First-principles data

- SnHf2P (space group No. 194): r2SCAN ε″ (interband, 0.5 eV) 36, ε″ (interband, 0.75 eV) 34, ε″ (interband, 1 eV) 26, ε″ (interband, 1.25 eV) 23, ε″ (interband, 1.5 eV) 22, ε″ (interband, 2 eV) 19
- Co2NiSb6 (space group P-31m): r2SCAN plasma energy ħω_p 3.89 eV, Fermi velocity vF (rms) 5.14 ×10⁵ m/s, ρ0λ product 17.4 ×10⁻¹⁶ Ω m², minimum unscreened plasma frequency 3.60 eV, largest intraband plasma frequency 4.40 eV, figure of merit ρλ along the optimal transport axis 13.5 ×10⁻¹⁶ Ω m²
- TaKCs2Po4 (space group No. 121): r²SCAN+rVV10 conduction-band effective mass 0.87 mₑ
- TiUKO5 (space group No. 15): r²SCAN+U volume 16 Å³/atom
- SnBi2Se4 (space group No. 63): r²SCAN+rVV10 K0 43 GPa
- Al7Ga2W2 (space group No. 12): r2SCAN K0 122 GPa
- C12H20N6O8S2Zn (space group No. 12): r²SCAN+rVV10 shortest O–H distance 0.98 Å, shortest C–H distance 1.08 Å, shortest C–N distance 1.18 Å, shortest O–N distance 1.29 Å, shortest C–S distance 1.62 Å, shortest Zn–N distance 2.07 Å
- C3H5N3O8 (space group Cmc21): r²SCAN+rVV10 shifted to the HSE06 gap long-wavelength refractive index 1.64, high-frequency dielectric constant 2.69, refractive index at a wavelength of 589 nm 1.66, Δn (long-wavelength limit) 0.106, birefringence Δn at 589 nm 0.115, Abbe number 43
- PdV4S8 (space group P63/mmc): r2SCAN Néel point 98 K, mean-field critical temperature 129 K, Weiss temperature 69 K, energy span of the magnon dispersion 111 meV, maximum magnon velocity v_max 27 km/s, minimum magnon velocity v_min 19 km/s
- Au8Pd3Mn4 (space group No. 123): r2SCAN n(Mn 3d) per atom summed over filled states 5.4, centroid of the occupied Mn 3d PDOS (EF = 0) -3.44 eV, n(Pd 4d) per atom summed over filled states 9.5, centroid of the occupied Pd 4d PDOS (EF = 0) -2.76 eV, n(Au 5d) per atom summed over filled states 9.7, centroid of the occupied Au 5d PDOS (EF = 0) -4.81 eV
- MnK3Cs3Br8 (space group No. 166): r²SCAN+U+rVV10 μ0M 0.095 T
- GaBiSr2S5 (space group No. 36): HSE06 theoretical smallest direct gap 2.63 eV, theoretical band gap including spin-orbit coupling 2.15 eV, theoretical minimum direct band gap with spin-orbit coupling 2.47 eV